GeTe in #160, polar rhombohedral structure, in uniaxial strain normal to (11-20), lateral lattice held by r2SCAN (remark: past the first instability in r2SCAN) → length of the most stretched Ge–Te bond at 6% tensile strain 3.418 Å, length of the most stretched Ge–Te bond at 9% tensile strain 3.479 Å, length of the most stretched Ge–Te bond at 12% tensile strain 3.546 Å, length of the most stretched Ge–Te bond at 15% tensile strain 3.615 Å, length of the most stretched Ge–Te bond at 18% tensile strain 3.688 Å, length of the most stretched Ge–Te bond at 21% tensile strain 3.758 Å